Simulation summary

Within transition-state theory with Eckart tunneling on ωB97M-V//ωB97X-D3(BJ), the gas-phase protolysis Ti(N(CH3)2)2Cl2 + N2H4 → Ti(N(CH3)2)(NH2NH)Cl2 + HN(CH3)2 (remark: this method missed its lab check on rates) is found to have a log10(k$_{∞}$/cm³ molecule⁻¹ s⁻¹) at 100 °C of -19.1, a log10(k$_{∞}$/cm³ molecule⁻¹ s⁻¹) at 200 °C of -18.5, a log10(k$_{∞}$/cm³ molecule⁻¹ s⁻¹) at 300 °C of -18.0 and a log10(k$_{∞}$/cm³ molecule⁻¹ s⁻¹) at 400 °C of -17.6. Within transition-state theory with Eckart tunneling on r2SCAN-D4//ωB97X-D3(BJ), the gas-phase oxidative addition Rh(hfac)(CO)$_{2}$ + NH$_{3}$ → RhH(hfac)(NH$_{2}$)(CO)$_{2}$ (hfac: hexafluoroacetylacetonate) (remark: the same calculation in ωB97M-V missed its lab check on rates; may be far slower at low pressure) is found to have a log10(k$_{∞}$/cm³ molecule⁻¹ s⁻¹) at 100 °C of -33.0, a log10(k$_{∞}$/cm³ molecule⁻¹ s⁻¹) at 200 °C of -28.8, a log10(k$_{∞}$/cm³ molecule⁻¹ s⁻¹) at 300 °C of -26.1 and a log10(k$_{∞}$/cm³ molecule⁻¹ s⁻¹) at 400 °C of -24.1. the gas-phase ligand exchange Ni(acac)2 + Al(CH3)2Cl → Ni(acac)Cl + Al(acac)(CH3)2 (acac: acetylacetonate) was studied in transition-state theory with Eckart tunneling on r2SCAN-D4//ωB97X-D3(BJ) (remark: not checked against measurements; in ωB97M-V at 300 °C it's limited by collisions, so only an upper bound; a ground state's spin is unsure; overstated, as the saddle lies below the reactants), where its log10(k$_{∞}$/cm³ molecule⁻¹ s⁻¹) at 100 °C equals -9.6, its log10(k$_{∞}$/cm³ molecule⁻¹ s⁻¹) at 200 °C equals -9.6, its log10(k$_{∞}$/cm³ molecule⁻¹ s⁻¹) at 300 °C equals -10.1 and its log10(k$_{∞}$/cm³ molecule⁻¹ s⁻¹) at 400 °C equals -11.0. Within transition-state theory with Eckart tunneling on PBE0-D3(BJ)//ωB97X-D3(BJ), the gas-phase oxidative addition of HBr to RhCl(CO) to form RhHBrCl(CO) (remark: the same calculation in ωB97M-V missed its lab check on rates; needs a change of spin, so may be far slower; may be far slower at low pressure; a path in another spin may be far faster) is found to have a base-10 logarithm of the bimolecular rate constant in cm³ molecule⁻¹ s⁻¹ for the triplet path at 100 °C in the high-pressure limit of -12.5, a base-10 logarithm of the bimolecular rate constant in cm³ molecule⁻¹ s⁻¹ for the triplet path at 200 °C in the high-pressure limit of -12.3, a base-10 logarithm of the bimolecular rate constant in cm³ molecule⁻¹ s⁻¹ for the triplet path at 300 °C in the high-pressure limit of -12.1 and a base-10 logarithm of the bimolecular rate constant in cm³ molecule⁻¹ s⁻¹ for the triplet path at 400 °C in the high-pressure limit of -12.0.